First-principles data

formula & system & method & remark & result \\
\hline
bare tungsten(110) & full inhibitor layer of octylphosphonic acid (bound by OctPO3H2 → PC8H18O3* + ½ H2), 1.48 nm² periodic slab, molecular surface concentration 5.4 nm⁻² & r2SCAN+rVV10 & its electronic state is in doubt & maximum opening diameter after the weakest-bound molecule is lost 0.0 Å \\
bare copper(111) & full inhibitor layer of 1-hexyne (bound by BuCCH → C6H9* + ½ H2), 1.48 nm² periodic slab, molecular surface concentration 6.1 nm⁻² & r2SCAN+rVV10 & - & maximum opening diameter after the weakest-bound molecule is lost 2.9 Å; van der Waals footprint of the molecules as a fraction of the surface area 0.98; diameter of the largest opening between the molecules 0.3 Å; mean top-atom height of the adsorbed molecules above the surface 8.3 Å \\
OH-terminated wurtzite ZnO(0001) with a bridging hydroxyl density of 5.6 nm⁻² & full inhibitor layer of aniline (bound by aniline + OH* → C6H6N* + H2O), 1.44 nm² periodic slab, molecular surface concentration 4.9 nm⁻² & r2SCAN+rVV10 & the full layer is unfavourable at 200 °C and 100 Pa & maximum opening diameter after the weakest-bound molecule is lost 2.6 Å; van der Waals footprint of the molecules as a fraction of the surface area 0.99; diameter of the largest opening between the molecules 0.8 Å; mean top-atom height of the adsorbed molecules above the surface 5.0 Å \\
bare Ru(0001) & full inhibitor layer of butylamine (bound by BuNH2 → C4H10N* + ½ H2), 1.57 nm² cell, 2.5 molecules per nm² & r2SCAN+rVV10 & - & maximum opening diameter after the weakest-bound molecule is lost 4.7 Å; van der Waals footprint of the molecules as a fraction of the surface area 0.80; diameter of the largest opening between the molecules 2.3 Å; mean top-atom height of the adsorbed molecules above the surface 4.2 Å \\
bare TiN(100) & full inhibitor layer of methanesulfonic acid (bound by MeSO3H → CH3SO3* + ½ H2), 1.78 nm² cell, 5.6 molecules per nm² & r2SCAN+rVV10 & - & maximum opening diameter after the weakest-bound molecule is lost 3.0 Å; van der Waals footprint of the molecules as a fraction of the surface area 1; diameter of the largest opening between the molecules 0.0 Å; mean top-atom height of the adsorbed molecules above the surface 4.5 Å \\
bare Co(0001) & full inhibitor layer of aniline (bound by aniline → C6H6N* + ½ H2), 1.47 nm² cell, 2.0 molecules per nm² & r2SCAN+rVV10 & - & maximum opening diameter after the weakest-bound molecule is lost 7.0 Å; van der Waals footprint of the molecules as a fraction of the surface area 0.78; diameter of the largest opening between the molecules 2.1 Å; mean top-atom height of the adsorbed molecules above the surface 2.6 Å \\
amorphous SiO2 with 4.1 OH per nm² & full inhibitor layer of phenol (bound by phenol + OH* → C6H5O* + H2O), 1.45 nm² cell, 4.1 molecules per nm² & r2SCAN+rVV10 & one patch of a glass that a learned potential made; the slab has a lower form; this layer may not form & maximum opening diameter after the weakest-bound molecule is lost 3.1 Å; van der Waals footprint of the molecules as a fraction of the surface area 0.88; diameter of the largest opening between the molecules 2.5 Å; mean top-atom height of the adsorbed molecules above the surface 3.8 Å \\
OH-terminated amorphous Al$_{2}$O$_{3}$ (7.2 OH nm⁻²) & full inhibitor layer of ethanol (bound by EtOH + OH* → C2H5O* + H2O), 1.11 nm² periodic slab, molecular surface concentration 5.4 nm⁻² & r2SCAN+rVV10 & one patch of a glass that a learned potential made; the slab has a lower form & maximum opening diameter after the weakest-bound molecule is lost 3.6 Å; van der Waals footprint of the molecules as a fraction of the surface area 0.85; diameter of the largest opening between the molecules 1.3 Å; mean top-atom height of the adsorbed molecules above the surface 2.5 Å \\
bare C54-TiSi2(001) & full inhibitor layer of butanethiol (bound by BuSH → C4H9S* + H*), 1.57 nm² cell, 5.1 molecules per nm² & r2SCAN+rVV10 & the slab has a lower form & maximum opening diameter after the weakest-bound molecule is lost 1.0 Å; van der Waals footprint of the molecules as a fraction of the surface area 0.99; diameter of the largest opening between the molecules 0.7 Å; mean top-atom height of the adsorbed molecules above the surface 7.5 Å \\
AlN(0001) with θ(NH$_{2}$) = 0.75 and θ(NH$_{3}$) = 0.25 per top-layer Al atom & full inhibitor layer of butylphosphonic acid (bound by BuPO3H2 → PC4H10O3* + H*), 1.00 nm² periodic slab, molecular surface concentration 4.0 nm⁻² & r2SCAN+rVV10 & the polar slab has an unscreened field; this layer may not form & maximum opening diameter after the weakest-bound molecule is lost 3.4 Å \\
amorphous MoO$_{3}$ with 4.1 OH/nm² (model of the native oxide on Mo) & full inhibitor layer of pyridine (bound by pyridine → C5H4N* + H*), 1.46 nm² periodic slab, molecular surface concentration 2.0 nm⁻² & r2SCAN+rVV10 & its electronic state is in doubt; not fully relaxed; one more molecule would fit; one patch of a glass that a learned potential made; sensitive to the site; some protons have moved; this layer may not form & maximum opening diameter after the weakest-bound molecule is lost 7.9 Å; van der Waals footprint of the molecules as a fraction of the surface area 0.52; diameter of the largest opening between the molecules 6.6 Å; mean top-atom height of the adsorbed molecules above the surface 2.1 Å \\
amorphous Si$_{2}$N$_{2}$O surface terminated with 1.7 NH$_{2}$, 3.4 OH and 3.4 NH groups per nm² & full inhibitor layer of (dimethylamino)trimethylsilane (bound by SiMe3(NMe2) + H* → SiC3H9* + C2H7N), 1.18 nm² periodic slab, molecular surface concentration 2.5 nm⁻² & r2SCAN+rVV10 & one patch of a glass that a learned potential made; the slab has a lower form & maximum opening diameter after the weakest-bound molecule is lost 4.2 Å; van der Waals footprint of the molecules as a fraction of the surface area 0.76; diameter of the largest opening between the molecules 2.6 Å; mean top-atom height of the adsorbed molecules above the surface 3.4 Å \\